DFT results

NpSi2 (neptunium disilicide) (C2/c, no. 15), +2.4% uniaxial strain along [010] by PBEsol => first-shell Np bond distance (max.) 3.048 Å, mean lateral strain ε_lat -0.391 %